| Formula | System | Functional | Remark | Bader charge of Hf (ground state) [e] | Bader charge of Hf (with the core hole, counting its charge) [e] | Range of the initial-state Hf 4f7/2 shifts over the like atoms (highest less lowest) [eV] |
|---|---|---|---|---|---|---|
| bare monoclinic HfO2(001) | surface Hf atom (bonded to 5 O, and to Cl of the adsorbate; 0.9 Å below the adsorbate-free surface's top heavy atom; one of 2 alike) beside reacted TiCl4 (split into Cl3Ti (on Hf and O) and Cl (on Hf)), coverage 0.95 per nm² | r²SCAN on r²SCAN+rVV10 geometries | the surface is metastable, as it has a lower form; other products may be lower | 2.55 | 2.70 | 0.31 |